Relaxed structures from a DFT study of interstitial B at the Si core of the basal 30° Shockley partial in SiC (P63mc)

They can include metastable forms and reference structures, such as a clean host or a free molecule. Learned potentials proposed many of the starting structures, and made any amorphous part.

The defect in the dipole's cell (BC448Si448, charge -1), relaxed in r2SCAN:
897
Lattice="19.1785 -20.1684 -0.681 18.2296 20.1684 0.7312 0 0 12.3107" pbc="T T T"
C 24.387 -2.793 0.031
Si 11.867 0.264 0.04
C 19.035 -2.832 0.143
Si 20.799 -2.196 0.107
C 15.389 -0.33 0.074
C 17.276 -17.957 0.202
Si 20.837 -17.333 0.204
C 20.889 -5.353 0.232
Si 19.099 -4.728 0.218
Si 15.485 -2.219 0.182
C 15.555 -15.434 0.288
C 20.889 -15.443 0.255
Si 19.114 -14.81 0.264
C 19.142 -12.914 0.292
C 24.502 -12.93 0.321
Si 15.585 -12.29 0.323
Si 20.926 -12.291 0.295
C 15.593 -10.404 0.322
C 20.931 -10.399 0.304
Si 17.368 -9.773 0.3
Si 22.714 -9.763 0.33
C 17.36 -7.88 0.279
C 22.702 -7.863 0.323
Si 15.581 -7.262 0.292
Si 20.916 -7.244 0.281
C 15.558 -5.376 0.263
Si 13.779 -4.757 0.304
Si 24.489 -4.69 0.255
C 13.737 -2.863 0.268
Si 10.249 -2.319 0.333
C 13.807 -12.903 0.359
C 10.258 -10.392 0.42
C 26.288 -10.41 0.402
Si 12.037 -9.777 0.37
C 12.033 -7.894 0.35
Si 10.254 -7.287 0.412
Si 26.281 -7.235 0.441
C 10.25 -5.415 0.417
Si 28.075 -9.777 0.473
C 28.073 -7.874 0.512
C 26.276 -5.347 0.453
Si 8.48 -4.786 0.494
C 8.487 -2.907 0.535
C 31.713 -5.373 0.639
Si 29.945 -4.713 0.61
Si 8.668 0.247 0.592
C 3.226 -2.845 0.675
C 30.104 -2.836 0.724
Si 5.002 -2.222 0.655
B 27.558 -2.291 0.796
Si 31.837 -2.2 0.762
C 5.077 -0.328 0.753
Si 3.329 0.312 0.785
C 31.917 -0.298 0.87
Si 35.432 0.32 0.855
Si 30.171 0.352 0.938
C 3.428 2.202 0.881
Si 7.052 2.787 0.943
C 8.849 2.113 0.991
C 30.22 2.249 1.031
Si 33.742 2.844 0.97
C 7.091 4.683 1.003
Si 5.304 5.337 0.971
Si 28.479 2.942 1.122
Si 10.698 5.295 1.127
Si 32.018 5.373 1.067
C 10.692 7.207 1.134
Si 7.113 7.858 1.052
C 28.492 4.813 1.15
Si 26.715 5.413 1.22
C 26.711 7.295 1.219
Si 12.476 7.847 1.215
Si 28.489 7.9 1.162
C 12.473 9.742 1.231
Si 24.929 10.398 1.221
C 24.932 12.28 1.219
C 25.003 2.246 1.278
Si 12.523 2.785 1.35
Si 23.233 2.86 1.337
C 12.497 4.681 1.259
C 17.864 4.726 1.348
C 23.185 4.752 1.299
Si 16.077 5.348 1.323
Si 21.407 5.371 1.325
C 16.054 7.244 1.286
C 21.386 7.264 1.3
Si 17.829 7.875 1.303
Si 23.157 7.895 1.273
C 17.822 9.763 1.296
C 23.152 9.776 1.26
Si 14.257 10.383 1.273
Si 19.6 10.398 1.292
C 14.271 12.279 1.3
C 19.61 12.291 1.303
Si 12.493 12.909 1.277
Si 17.835 12.913 1.318
Si 23.162 12.908 1.269
C 23.179 14.791 1.303
Si 21.415 15.43 1.344
Si 25.101 0.334 1.364
C 14.338 2.189 1.413
C 19.702 2.217 1.402
Si 17.916 2.837 1.41
C 17.865 14.802 1.354
Si 16.094 15.436 1.363
C 16.153 17.332 1.428
Si 17.935 17.962 1.435
C 23.356 -0.298 1.467
Si 19.802 0.322 1.504
C 18.015 19.858 1.509
Si 23.547 -2.18 1.611
C 18.052 -0.32 1.553
Si 14.447 0.298 1.588
C 19.936 -17.96 1.73
Si 18.17 -17.33 1.749
C 16.385 -2.846 1.72
C 21.749 -2.818 1.653
Si 18.141 -2.209 1.668
C 12.659 -0.352 1.687
C 18.218 -15.44 1.798
Si 16.447 -14.807 1.826
Si 21.793 -14.817 1.803
C 21.818 -12.919 1.832
Si 18.252 -12.291 1.835
C 18.26 -10.403 1.838
Si 20.038 -9.768 1.839
C 14.693 -7.882 1.84
C 20.027 -7.873 1.821
Si 18.246 -7.254 1.81
C 18.22 -5.366 1.769
C 23.587 -5.327 1.807
Si 16.437 -4.74 1.783
Si 21.788 -4.714 1.758
Si 12.823 -2.235 1.8
C 16.472 -12.913 1.854
Si 12.924 -12.278 1.908
Si 23.606 -12.297 1.857
C 12.928 -10.399 1.901
C 23.607 -10.404 1.877
Si 14.702 -9.773 1.862
Si 25.392 -9.772 1.936
Si 12.913 -7.268 1.877
Si 23.601 -7.229 1.865
C 12.892 -5.381 1.86
Si 11.113 -4.76 1.938
C 11.064 -2.833 1.946
Si 9.366 -9.777 1.968
C 9.364 -7.9 1.956
C 25.382 -7.873 1.96
Si 7.592 -7.278 2.018
C 7.6 -5.402 2.043
Si 27.224 -4.76 2.029
Si 28.989 -7.252 2.069
C 29.019 -5.371 2.105
Si 5.842 -4.751 2.107
C 27.377 -2.934 2.144
Si 7.666 -2.26 2.117
Si 32.608 -4.727 2.202
C 5.879 -2.857 2.167
Si 2.355 -2.209 2.227
Si 29.142 -2.135 2.225
C 7.828 -0.368 2.196
C 32.694 -2.832 2.297
Si 34.466 -2.203 2.308
C 2.427 -0.314 2.303
Si 0.674 0.318 2.329
Si 6.028 0.287 2.281
Si 27.653 0.495 2.309
C 34.544 -0.306 2.39
Si 32.783 0.329 2.429
C 6.128 2.174 2.45
Si 4.346 2.819 2.437
C 29.317 -0.278 2.499
C 32.856 2.221 2.509
C 4.396 4.711 2.494
Si 9.781 2.726 2.621
Si 31.099 2.863 2.57
C 9.792 4.644 2.631
C 31.131 4.753 2.613
Si 8.002 5.308 2.567
C 8.009 7.217 2.596
C 27.626 2.337 2.69
Si 29.371 5.41 2.68
C 29.378 7.292 2.693
Si 9.795 7.845 2.665
C 9.793 9.745 2.7
Si 25.864 2.903 2.789
C 25.832 4.784 2.775
Si 13.395 5.327 2.801
Si 24.06 5.392 2.823
C 13.377 7.226 2.768
C 18.722 7.254 2.846
C 24.046 7.28 2.808
Si 15.156 7.863 2.815
Si 20.496 7.883 2.838
Si 25.821 7.901 2.763
C 15.15 9.753 2.817
C 20.489 9.769 2.827
C 25.817 9.777 2.75
Si 11.579 10.38 2.764
Si 16.931 10.391 2.834
Si 22.265 10.401 2.804
C 11.59 12.277 2.799
C 22.272 12.29 2.81
Si 15.165 12.91 2.849
Si 20.501 12.914 2.843
C 26.065 -0.289 2.936
C 11.606 2.134 2.893
C 22.356 2.226 2.892
Si 15.236 2.823 2.939
Si 20.578 2.846 2.924
C 15.19 4.712 2.863
C 20.528 4.735 2.875
Si 18.746 5.36 2.879
C 16.943 12.286 2.853
C 15.201 14.8 2.89
C 20.525 14.8 2.878
Si 18.758 15.435 2.903
Si 22.454 0.328 2.993
C 17.032 2.206 2.957
C 18.806 17.329 2.964
C 15.396 -0.335 3.116
C 20.699 -0.311 3.054
Si 17.142 0.311 3.066
C 19.049 -2.833 3.213
C 24.477 -2.803 3.216
Si 15.482 -2.223 3.243
Si 20.822 -2.2 3.172
C 17.277 -17.956 3.282
Si 20.839 -17.334 3.28
C 20.89 -15.444 3.332
Si 19.115 -14.81 3.342
C 15.558 -5.378 3.335
C 20.894 -5.354 3.305
Si 19.103 -4.729 3.292
C 13.735 -2.868 3.323
Si 26.283 -2.145 3.342
Si 11.788 0.254 3.288
C 15.557 -15.433 3.366
C 13.808 -12.902 3.437
C 19.142 -12.914 3.37
C 24.5 -12.928 3.399
Si 15.586 -12.289 3.399
Si 20.926 -12.291 3.372
C 15.593 -10.404 3.396
C 20.932 -10.4 3.381
Si 12.037 -9.776 3.446
Si 17.368 -9.774 3.376
Si 22.714 -9.765 3.407
C 12.033 -7.893 3.427
C 17.359 -7.881 3.353
C 22.704 -7.863 3.399
Si 15.581 -7.263 3.369
Si 20.917 -7.244 3.357
Si 13.78 -4.759 3.376
Si 24.492 -4.705 3.354
C 10.258 -10.39 3.498
C 26.289 -10.413 3.484
Si 10.254 -7.288 3.48
Si 26.282 -7.246 3.52
C 10.248 -5.417 3.487
C 26.276 -5.365 3.52
Si 28.075 -9.778 3.552
C 28.073 -7.874 3.589
Si 8.477 -4.792 3.582
C 8.474 -2.918 3.645
Si 10.227 -2.317 3.594
C 31.693 -5.359 3.714
Si 29.915 -4.7 3.678
C 3.228 -2.845 3.747
Si 5.004 -2.222 3.725
C 30.002 -2.808 3.786
Si 31.785 -2.191 3.835
C 5.087 -0.327 3.797
Si 3.334 0.311 3.843
Si 8.593 0.262 3.842
Si 35.434 0.321 3.937
C 31.886 -0.291 3.965
Si 30.126 0.363 4.033
C 3.432 2.201 3.956
Si 7.037 2.802 4.028
Si 33.744 2.845 4.05
Si 5.3 5.341 4.05
C 8.813 2.137 4.088
C 30.217 2.251 4.119
C 7.083 4.693 4.083
Si 32.02 5.375 4.145
Si 7.112 7.856 4.131
C 10.216 -0.508 4.156
Si 28.476 2.918 4.209
C 28.489 4.8 4.23
Si 10.7 5.295 4.202
C 10.692 7.207 4.212
Si 28.489 7.904 4.239
C 24.999 2.255 4.349
C 12.502 4.686 4.331
Si 26.716 5.414 4.295
C 26.712 7.296 4.294
Si 12.475 7.848 4.294
Si 23.156 7.896 4.349
C 12.471 9.745 4.312
C 23.152 9.777 4.336
Si 24.929 10.399 4.297
C 24.932 12.282 4.295
Si 23.163 12.908 4.344
Si 25.12 0.357 4.439
Si 12.536 2.795 4.421
Si 23.226 2.862 4.409
C 17.862 4.725 4.425
C 23.183 4.753 4.375
Si 16.075 5.347 4.401
Si 21.406 5.372 4.402
C 16.053 7.243 4.364
C 21.385 7.265 4.378
Si 17.829 7.875 4.38
C 17.822 9.763 4.374
Si 14.254 10.386 4.352
Si 19.6 10.398 4.369
C 14.264 12.285 4.378
C 19.61 12.291 4.381
Si 12.483 12.918 4.352
Si 17.835 12.913 4.397
C 17.866 14.802 4.435
C 23.179 14.792 4.376
Si 16.095 15.436 4.444
Si 21.416 15.431 4.419
C 23.36 -0.292 4.534
C 14.354 2.19 4.484
C 19.696 2.216 4.476
Si 17.911 2.835 4.485
C 16.159 17.331 4.517
Si 17.938 17.963 4.519
C 18.029 -0.32 4.626
Si 14.531 0.297 4.649
Si 19.786 0.32 4.573
C 18.016 19.859 4.591
C 21.728 -2.821 4.733
Si 18.129 -2.21 4.733
Si 23.509 -2.179 4.705
C 12.843 -0.368 4.742
C 19.94 -17.96 4.808
Si 18.172 -17.33 4.827
C 18.215 -5.366 4.841
Si 21.782 -4.719 4.835
C 16.37 -2.844 4.791
C 18.219 -15.439 4.877
Si 16.448 -14.805 4.905
Si 21.79 -14.812 4.881
C 16.472 -12.911 4.932
C 21.817 -12.916 4.91
Si 18.252 -12.291 4.913
Si 23.606 -12.297 4.935
C 18.259 -10.403 4.916
Si 14.707 -9.778 4.94
Si 20.037 -9.77 4.915
C 14.704 -7.895 4.918
C 20.026 -7.874 4.896
Si 18.243 -7.254 4.885
Si 23.597 -7.235 4.946
C 12.925 -5.42 4.937
C 23.579 -5.34 4.891
Si 16.431 -4.739 4.857
Si 12.868 -2.262 4.872
Si 12.925 -12.275 4.985
C 12.929 -10.396 4.979
C 23.608 -10.403 4.955
Si 9.368 -9.772 5.046
Si 25.393 -9.769 5.017
C 9.367 -7.891 5.035
C 25.382 -7.867 5.042
Si 12.93 -7.288 4.954
Si 11.153 -4.839 5.012
Si 27.19 -4.667 5.048
C 11.164 -3.01 5.015
C 27.201 -2.743 4.996
Si 7.591 -7.279 5.097
Si 28.969 -7.226 5.145
C 7.593 -5.406 5.124
C 28.98 -5.325 5.178
Si 5.832 -4.757 5.185
C 5.847 -2.87 5.247
Si 7.604 -2.252 5.199
Si 32.592 -4.723 5.276
Si 2.364 -2.209 5.306
Si 29.038 -2.153 5.282
C 7.616 -0.358 5.297
C 32.66 -2.829 5.364
Si 34.449 -2.202 5.381
C 2.447 -0.314 5.38
Si 0.684 0.317 5.407
Si 5.931 0.303 5.373
C 29.176 -0.26 5.536
C 34.541 -0.305 5.465
Si 32.783 0.33 5.499
C 6.103 2.188 5.531
Si 4.336 2.831 5.517
C 32.855 2.223 5.587
Si 31.099 2.867 5.647
C 4.39 4.719 5.573
Si 8.004 5.309 5.644
Si 9.8 2.739 5.689
C 9.798 4.651 5.708
C 31.131 4.756 5.691
C 8.01 7.218 5.676
Si 9.795 7.847 5.745
C 27.59 2.377 5.761
C 25.823 4.807 5.849
Si 29.373 5.418 5.751
C 13.375 7.226 5.848
C 29.379 7.297 5.767
Si 25.82 7.905 5.839
C 9.791 9.749 5.779
C 25.818 9.781 5.827
Si 11.573 10.391 5.841
C 10.244 -0.517 5.896
Si 25.835 2.938 5.857
C 15.188 4.711 5.943
Si 13.393 5.324 5.882
Si 24.051 5.404 5.899
C 18.721 7.256 5.924
C 24.043 7.288 5.885
Si 15.155 7.864 5.893
Si 20.494 7.886 5.915
C 15.147 9.756 5.895
C 20.489 9.771 5.905
Si 16.929 10.393 5.912
Si 22.265 10.403 5.882
C 11.575 12.296 5.876
C 16.939 12.289 5.93
C 22.274 12.292 5.887
Si 15.159 12.914 5.927
Si 20.502 12.915 5.92
C 25.938 -0.271 6.007
C 11.637 2.153 5.952
C 17.03 2.206 6.038
C 22.346 2.236 5.964
Si 15.233 2.822 6.02
Si 20.57 2.85 5.998
C 20.524 4.739 5.952
Si 18.744 5.362 5.955
C 15.19 14.805 5.967
C 20.527 14.801 5.956
Si 18.76 15.436 5.981
C 18.814 17.33 6.044
C 20.682 -0.31 6.119
Si 22.432 0.339 6.053
Si 27.591 0.556 6.123
Si 20.778 -2.2 6.234
C 15.387 -0.331 6.226
Si 11.867 0.264 6.195
Si 17.136 0.311 6.162
C 19.02 -2.836 6.278
C 24.407 -2.798 6.3
Si 15.482 -2.22 6.331
C 17.277 -17.956 6.358
Si 20.838 -17.333 6.36
C 15.556 -15.432 6.444
C 20.89 -15.442 6.411
Si 19.115 -14.809 6.42
C 19.142 -12.914 6.448
C 17.359 -7.88 6.432
Si 15.581 -7.262 6.446
Si 20.914 -7.247 6.433
C 15.558 -5.377 6.415
C 20.885 -5.359 6.378
Si 19.095 -4.73 6.365
Si 24.467 -4.696 6.434
C 13.734 -2.864 6.421
Si 26.186 -2.121 6.395
C 13.808 -12.9 6.515
C 24.503 -12.928 6.477
Si 15.586 -12.288 6.478
Si 20.925 -12.291 6.45
C 15.593 -10.403 6.477
C 20.93 -10.401 6.459
Si 12.038 -9.775 6.525
Si 17.369 -9.773 6.454
Si 22.712 -9.766 6.484
C 12.034 -7.892 6.506
C 22.699 -7.868 6.476
Si 13.778 -4.757 6.458
Si 10.249 -2.319 6.489
C 10.259 -10.39 6.575
C 26.29 -10.407 6.563
Si 28.073 -9.765 6.628
Si 10.254 -7.287 6.567
Si 26.284 -7.205 6.589
C 10.25 -5.414 6.572
C 26.276 -5.293 6.579
Si 8.48 -4.786 6.649
C 28.067 -7.854 6.666
C 8.487 -2.907 6.69
Si 8.668 0.247 6.748
C 31.674 -5.347 6.791
Si 29.889 -4.689 6.754
C 3.229 -2.845 6.832
C 29.921 -2.793 6.844
Si 5.003 -2.222 6.811
Si 31.75 -2.192 6.899
C 5.078 -0.328 6.909
Si 3.33 0.312 6.941
C 31.882 -0.295 7.021
Si 35.432 0.321 7.011
C 3.429 2.202 7.037
Si 30.136 0.343 7.091
C 8.849 2.113 7.147
Si 7.052 2.787 7.099
Si 33.744 2.846 7.126
Si 5.304 5.338 7.127
C 30.202 2.246 7.184
C 7.091 4.683 7.159
Si 32.02 5.378 7.222
Si 7.114 7.86 7.21
Si 28.476 2.973 7.284
C 28.491 4.832 7.304
Si 10.698 5.296 7.284
C 10.692 7.21 7.292
Si 28.49 7.905 7.317
C 24.972 2.297 7.413
C 12.497 4.681 7.415
Si 26.712 5.428 7.371
C 16.053 7.245 7.441
C 26.71 7.304 7.371
Si 12.474 7.853 7.371
Si 23.154 7.9 7.427
C 12.467 9.752 7.388
C 23.151 9.779 7.414
Si 14.251 10.39 7.429
Si 19.6 10.4 7.447
Si 24.929 10.399 7.376
C 24.932 12.281 7.374
Si 12.473 12.927 7.431
Si 23.163 12.908 7.424
Si 25.016 0.412 7.499
Si 12.523 2.785 7.505
Si 23.204 2.885 7.484
C 17.861 4.727 7.502
C 23.172 4.769 7.453
Si 16.075 5.349 7.478
Si 21.398 5.38 7.48
C 21.381 7.271 7.455
Si 17.828 7.877 7.457
C 17.821 9.765 7.451
C 14.257 12.291 7.455
C 19.609 12.292 7.458
Si 17.833 12.915 7.473
C 17.862 14.804 7.51
C 23.18 14.791 7.458
Si 16.09 15.438 7.519
Si 21.417 15.43 7.5
C 23.295 -0.284 7.61
C 14.339 2.189 7.568
C 19.696 2.219 7.554
Si 17.912 2.838 7.563
C 16.15 17.332 7.587
Si 17.934 17.963 7.593
Si 23.396 -2.18 7.743
C 18.043 -0.322 7.703
Si 14.448 0.297 7.743
Si 19.788 0.323 7.65
C 18.014 19.859 7.665
C 21.648 -2.824 7.787
Si 18.128 -2.211 7.812
C 12.66 -0.352 7.842
C 19.936 -17.959 7.885
Si 18.17 -17.329 7.904
C 18.217 -5.366 7.92
Si 16.434 -4.74 7.935
Si 21.762 -4.719 7.908
C 16.376 -2.848 7.869
C 18.218 -15.439 7.954
Si 16.448 -14.805 7.982
Si 21.794 -14.815 7.959
C 16.472 -12.912 8.009
C 21.82 -12.916 7.988
Si 18.252 -12.291 7.991
Si 23.608 -12.293 8.013
C 18.259 -10.403 7.994
C 23.611 -10.396 8.032
Si 14.702 -9.772 8.018
Si 20.037 -9.769 7.993
C 14.694 -7.881 7.996
C 20.025 -7.874 7.975
Si 12.913 -7.267 8.033
Si 18.244 -7.254 7.964
Si 23.591 -7.234 8.02
C 12.893 -5.38 8.015
C 23.564 -5.348 7.962
Si 12.825 -2.235 7.955
Si 12.924 -12.276 8.064
C 12.928 -10.397 8.057
Si 9.366 -9.775 8.123
Si 25.396 -9.754 8.092
C 9.364 -7.899 8.112
C 25.387 -7.839 8.115
Si 11.113 -4.759 8.094
Si 27.174 -4.624 8.146
C 11.065 -2.833 8.102
C 27.151 -2.687 8.102
Si 7.592 -7.277 8.174
Si 28.962 -7.21 8.227
C 7.601 -5.401 8.199
C 28.967 -5.303 8.262
Si 5.842 -4.751 8.262
C 5.88 -2.857 8.323
Si 7.667 -2.26 8.273
Si 32.586 -4.72 8.352
C 32.644 -2.825 8.426
Si 2.356 -2.209 8.382
Si 34.441 -2.201 8.45
Si 29.026 -2.144 8.408
C 7.828 -0.368 8.351
Si 6.028 0.287 8.437
C 2.427 -0.314 8.458
C 34.534 -0.305 8.538
Si 0.675 0.319 8.484
Si 27.606 0.561 8.475
C 29.254 -0.274 8.643
Si 32.773 0.329 8.577
C 6.128 2.174 8.606
Si 4.346 2.82 8.592
C 4.396 4.712 8.65
C 32.85 2.222 8.659
Si 31.094 2.867 8.721
Si 8.002 5.309 8.723
C 27.603 2.38 8.84
Si 9.781 2.727 8.777
C 9.792 4.644 8.786
C 31.129 4.757 8.764
Si 29.37 5.416 8.84
C 8.01 7.22 8.752
C 29.377 7.297 8.849
Si 9.794 7.851 8.821
Si 25.838 2.945 8.932
C 25.825 4.813 8.923
C 13.377 7.228 8.922
Si 25.82 7.904 8.92
C 9.789 9.756 8.855
C 25.817 9.779 8.906
Si 11.57 10.396 8.919
C 25.943 -0.134 9.02
C 11.606 2.134 9.048
C 22.34 2.245 9.045
C 15.19 4.712 9.018
C 20.52 4.743 9.031
Si 13.395 5.328 8.956
Si 18.741 5.363 9.034
Si 24.05 5.408 8.977
C 18.72 7.257 9.001
C 24.042 7.291 8.962
Si 15.156 7.866 8.97
Si 20.492 7.888 8.994
C 15.148 9.758 8.971
C 20.488 9.773 8.982
Si 16.929 10.394 8.989
Si 22.265 10.403 8.96
C 11.57 12.304 8.955
C 16.938 12.29 9.007
C 22.272 12.291 8.965
Si 15.157 12.916 9.003
Si 20.501 12.914 8.998
C 15.187 14.807 9.042
C 20.525 14.801 9.033
Si 22.411 0.349 9.141
C 17.034 2.206 9.114
Si 15.237 2.823 9.095
Si 20.566 2.854 9.079
Si 18.757 15.435 9.057
C 18.809 17.329 9.118
C 20.669 -0.307 9.206
Si 17.143 0.31 9.223
C 24.238 -2.805 9.272
Si 20.762 -2.197 9.318
Si 25.918 -1.975 9.334
C 15.397 -0.335 9.273
C 17.276 -17.956 9.434
Si 20.839 -17.333 9.435
Si 19.092 -4.729 9.447
C 19.011 -2.835 9.365
Si 15.484 -2.223 9.4
Si 11.79 0.254 9.444
C 15.556 -15.433 9.52
C 20.89 -15.442 9.488
Si 19.115 -14.81 9.497
C 19.142 -12.914 9.525
Si 20.926 -12.29 9.527
C 20.93 -10.4 9.537
Si 17.369 -9.773 9.532
C 17.36 -7.88 9.51
Si 15.581 -7.262 9.525
Si 20.913 -7.246 9.512
C 15.559 -5.377 9.492
C 20.882 -5.356 9.46
Si 13.78 -4.759 9.532
Si 24.445 -4.681 9.497
C 13.737 -2.868 9.48
C 13.808 -12.902 9.592
C 24.501 -12.924 9.554
Si 15.585 -12.289 9.554
C 15.593 -10.404 9.552
C 26.289 -10.404 9.636
Si 12.037 -9.776 9.602
Si 22.712 -9.764 9.563
C 12.034 -7.893 9.583
C 22.699 -7.867 9.555
Si 10.254 -7.288 9.636
C 10.248 -5.417 9.643
C 10.258 -10.39 9.654
Si 28.071 -9.763 9.705
C 28.067 -7.849 9.746
Si 26.284 -7.185 9.673
C 26.279 -5.249 9.682
Si 8.478 -4.792 9.738
Si 10.228 -2.317 9.749
Si 29.901 -4.689 9.842
C 8.475 -2.918 9.801
C 31.684 -5.352 9.869
C 3.228 -2.845 9.902
C 29.949 -2.798 9.937
Si 5.004 -2.222 9.88
Si 31.759 -2.188 9.976
C 5.087 -0.327 9.952
Si 3.334 0.312 9.998
Si 8.594 0.262 9.997
C 31.881 -0.29 10.105
Si 35.432 0.321 10.087
C 3.431 2.201 10.111
Si 30.126 0.369 10.172
C 8.813 2.137 10.243
Si 7.037 2.802 10.184
Si 33.742 2.845 10.201
C 7.083 4.694 10.238
Si 5.301 5.343 10.205
C 10.217 -0.508 10.311
C 30.212 2.256 10.257
Si 32.019 5.375 10.299
Si 7.113 7.861 10.286
Si 28.467 2.915 10.376
C 28.485 4.8 10.386
Si 10.7 5.296 10.357
C 10.692 7.209 10.366
Si 12.475 7.851 10.446
Si 28.488 7.904 10.397
Si 25.051 0.482 10.547
C 24.969 2.338 10.489
C 12.502 4.686 10.486
C 23.17 4.776 10.531
Si 26.714 5.414 10.455
C 16.053 7.243 10.518
C 21.381 7.273 10.533
C 26.71 7.297 10.451
Si 17.828 7.876 10.535
Si 23.154 7.898 10.506
C 12.47 9.749 10.462
C 17.821 9.764 10.528
C 23.152 9.778 10.493
Si 14.253 10.389 10.506
Si 19.6 10.399 10.525
Si 24.929 10.399 10.454
C 14.261 12.288 10.532
C 19.61 12.292 10.536
C 24.932 12.282 10.451
Si 12.478 12.924 10.51
Si 23.163 12.908 10.5
C 23.179 14.792 10.531
C 14.355 2.19 10.64
C 19.698 2.219 10.637
Si 12.536 2.795 10.577
Si 17.911 2.836 10.644
Si 23.204 2.897 10.563
C 17.861 4.726 10.581
Si 16.075 5.348 10.556
Si 21.397 5.384 10.558
Si 17.834 12.914 10.55
C 17.863 14.803 10.586
Si 16.091 15.437 10.594
Si 21.416 15.431 10.574
C 23.324 -0.272 10.671
Si 19.786 0.323 10.739
C 16.151 17.332 10.656
Si 17.934 17.963 10.666
C 18.014 19.859 10.743
Si 23.385 -2.175 10.809
C 18.031 -0.319 10.79
Si 14.533 0.297 10.806
C 21.649 -2.822 10.877
Si 18.129 -2.208 10.901
C 12.845 -0.367 10.898
C 19.938 -17.96 10.962
Si 18.17 -17.331 10.981
C 18.218 -15.44 11.031
Si 21.79 -14.812 11.037
Si 18.244 -7.253 11.044
C 18.216 -5.364 11.002
C 23.567 -5.339 11.04
Si 16.431 -4.738 11.017
Si 21.765 -4.718 10.991
C 16.371 -2.843 10.954
Si 12.87 -2.262 11.029
Si 16.447 -14.806 11.059
C 16.472 -12.912 11.087
C 21.818 -12.915 11.066
Si 12.924 -12.277 11.141
Si 18.252 -12.291 11.068
Si 23.607 -12.294 11.092
C 12.929 -10.398 11.134
C 18.259 -10.402 11.071
C 23.609 -10.398 11.11
Si 14.707 -9.779 11.096
Si 20.037 -9.768 11.072
C 14.705 -7.895 11.074
C 20.026 -7.872 11.055
Si 12.93 -7.288 11.11
Si 23.592 -7.231 11.097
C 12.926 -5.42 11.093
Si 9.367 -9.773 11.202
Si 25.394 -9.76 11.165
C 9.367 -7.892 11.19
C 25.384 -7.85 11.186
Si 11.153 -4.839 11.168
C 11.165 -3.01 11.171
Si 7.591 -7.279 11.253
Si 28.986 -7.242 11.308
C 7.593 -5.406 11.279
C 29.021 -5.361 11.349
Si 5.832 -4.757 11.341
Si 27.246 -4.707 11.302
Si 32.601 -4.726 11.429
C 5.847 -2.87 11.402
Si 7.604 -2.252 11.355
C 32.673 -2.83 11.497
Si 2.362 -2.209 11.459
Si 34.455 -2.203 11.523
C 7.616 -0.358 11.452
C 2.445 -0.314 11.534
Si 5.931 0.303 11.528
Si 29.151 -2.108 11.576
C 34.544 -0.306 11.614
Si 0.682 0.317 11.561
Si 32.787 0.329 11.648
C 27.503 -2.903 11.697
Si 25.933 -1.955 11.65
C 29.249 -0.237 11.685
C 6.103 2.188 11.686
C 32.855 2.222 11.736
Si 4.335 2.831 11.672
C 4.39 4.72 11.727
Si 9.8 2.74 11.844
Si 31.099 2.864 11.796
C 31.13 4.754 11.843
Si 8.004 5.31 11.799
C 8.01 7.219 11.829
C 27.601 2.329 11.914
C 9.797 4.651 11.862
Si 29.37 5.412 11.908
C 29.378 7.293 11.924
Si 9.795 7.848 11.897
C 9.791 9.751 11.93
C 25.902 -0.159 12.048
Si 25.853 2.915 12.02
C 25.827 4.795 12.011
Si 13.393 5.324 12.036
C 13.376 7.225 12.001
C 24.044 7.285 12.041
Si 15.155 7.863 12.047
Si 25.821 7.902 11.997
C 15.149 9.754 12.047
C 25.818 9.779 11.984
Si 11.578 10.384 11.997
Si 22.265 10.403 12.038
C 11.587 12.282 12.034
C 22.273 12.292 12.043
C 10.244 -0.517 12.051
C 11.637 2.153 12.107
C 22.356 2.238 12.127
C 15.188 4.711 12.099
C 20.526 4.739 12.109
Si 18.745 5.361 12.112
Si 24.056 5.399 12.057
C 18.722 7.255 12.079
Si 20.494 7.886 12.073
C 20.489 9.772 12.061
Si 16.93 10.392 12.067
C 16.942 12.287 12.084
Si 15.163 12.912 12.081
Si 20.501 12.915 12.075
C 15.197 14.802 12.119
C 20.526 14.801 12.11
Si 18.758 15.435 12.134
Si 22.452 0.34 12.221
C 17.031 2.206 12.196
Si 15.233 2.822 12.176
Si 20.576 2.849 12.16
C 18.81 17.33 12.194
C 20.698 -0.307 12.288
Si 17.14 0.312 12.323
Si 27.62 0.455 12.31
